{"formula": "Nb4C2PS", "sg": "P-6m2", "case": "+2.4% biaxial strain in the (0001) plane", "xc": "LDA", "computed band gap [eV]": 0.00}
{"formula": "tungsten molybdenum nitride WMoN2", "sg": "P-3m1, No. 164", "xc": "PET-OMat-S (machine-learned potential)", "formation energy [eV/atom]": -0.39}
{"formula": "CrN", "sg": "I4/mmm", "case": "+1% biaxial strain in the (001) plane", "xc": "revPBE", "computed band gap [eV]": 0.00}
{"formula": "delafossite AgTaN2", "sg": "R-3m, No. 166", "xc": "PET-MAD-S 1.6 (machine-learned potential)", "volume [Å³/atom]": 13.5}
{"formula": "silver tantalum niobium oxide Ag2TaNbO6", "sg": "R3, No. 146", "case": "+2% biaxial strain in the (0001) plane, other dimensions held", "xc": "HSE06@PBE", "computed band gap [eV]": 3.80}
{"formula": "magnesium tin phosphide MgSnP2", "sg": "P3m1, No. 156", "xc": "HSE06", "computed band gap [eV]": 0.28}
{"formula": "Ge2As2STe4", "sg": "R3m, No. 160", "case": "-1% biaxial strain in the (0001) plane", "xc": "LDA", "energy relative to the unstrained cell [meV/atom]": 1.767, "mean in-plane stress, positive in tension [GPa]": -1.137}
{"formula": "HgZnTe2", "sg": "R3m", "case": "on the lattice of CdZnTe2", "xc": "LDA", "remark": "without LO-TO splitting", "highest zone-center phonon frequency [cm-1]": 182}
{"formula": "intermetallic FeCo6Ni", "sg": "Pm, No. 6", "xc": "PBE", "net magnetic moment [μB/atom]": 1.60}
{"formula": "anti-Ruddlesden–Popper Ca4As2O", "sg": "I4/mmm, No. 139", "case": "+2% uniaxial strain along [001], other dimensions held", "xc": "PBE+D3", "hole mass (harmonic mean over directions) [m_e]": 0.309}
{"formula": "vanadium niobium telluride VNbTe4", "sg": "P-6m2, No. 187", "xc": "PBE+D3(BJ)", "volume [Å³/atom]": 24.8}
{"formula": "spinel MgSc2Se4", "sg": "Fd-3m", "xc": "PW91", "remark": "doubtful: it includes the strain energy of another functional's geometry", "formation energy [eV/atom]": -1.68}
{"formula": "zirconium titanium oxide Zr3TiO8", "sg": "Amm2, No. 38", "case": "-1% uniaxial strain along [100]", "xc": "PBE", "volume [Å³/atom]": 11.2}
{"formula": "NaSbF6", "sg": "Fm-3m", "case": "+0.8% uniaxial strain along [110]", "xc": "RPBE", "remark": "doubtful", "hole mass (harmonic mean over directions) [m_e]": 5.278}
{"formula": "LaYO3", "sg": "P3m1", "xc": "PBEsol", "volume [Å³/atom]": 14.6}
{"formula": "cadmium magnesium telluride CdMgTe2", "sg": "P3m1, No. 156", "xc": "r2SCAN", "volume [Å³/atom]": 34.5}